Calculated properties

| Formula | Symmetry | Case | Theory | Remark | Result |
|---|---|---|---|---|---|
| Mn6Ge2P (10-10) surface | No. 189 | 21.9 Å film | PBEsol | - | N(E) within ~0.2 eV of EF 0.876 states/eV per atom; spin polarization near the Fermi level 34.98 %; maximum site-projected spin moment 2.838 μB |
| SrZnSbF | No. 129 | - | HISS | - | calculated largest spacing between adjacent energy levels near the Fermi level 0.741 eV; calculated ε(lowest unoccupied) − ε(highest occupied) 0.741 eV |
| SrLa5Ag6 | - | (010)-oriented film, about 8 Å thick ({110} on the underlying cubic axes), with Mg for the outermost Ag | PBEsol | - | mean nearest-neighbour distance 3.204 Å; thickness t measured between outermost atomic centres 6.218 Å; nearest-neighbour distance from a substitution site to the rest of the slab 3.300 Å |
| Na2Ga2GeS6 | Fdd2 | neutral Na interstitial, 44-atom cell, from the pure elements | PBEsol | - | energy of formation -0.05 eV |
| Ta2SbO7F | No. 65 | - | mBJ | doubtful | hole effective mass mh* harmonically averaged over directions 2.708 mₑ |
| Mg2GeO4 (magnesium orthogermanate) | No. 55 | (010) slab, 13.5 Å film | HISS | doubtful: it includes the strain energy of another functional's geometry | surface formation energy 1.42 J/m² |
| ZrTi2V2N5 | No. 139 | - | PBEsol | - | N(E) within ~0.2 eV of EF 0.560 states/eV per atom; GH 173.2 GPa; Hill Young's modulus EH 434.4 GPa; stiffness matrix element C11 530.8 GPa; stiffness matrix element C12 243.1 GPa; stiffness matrix element C13 127.9 GPa |
| Ba6PtSb2 | No. 157 | antimony-site arsenic, 1 in 6 | HSE06 | - | N(E) within ~0.4 eV of EF 0.704 states/eV per atom |
| MgSc2Pd3 | No. 123 | neutral palladium vacancy (next to 4 Mg, 6 Pd and 4 Sc), 24-atom cell | OFR2 | - | N(E) within ~0.4 eV of EF 0.548 states/eV per atom |
| Cd2Zn3S3Se2 | Imm2 | (100) surface, 6.0 Å film | HSEsol+SOC | - | calculated minimum direct band gap 2.611 eV |
| HfNb2Pd15Si3 | No. 65 | - | HSE06 | - | calculated bandgap 0.00 eV |
| GaAlAsSb | Pmc21 | (010) surface, 7.2 Å film | PBEsol | - | ionization energy 4.62 eV |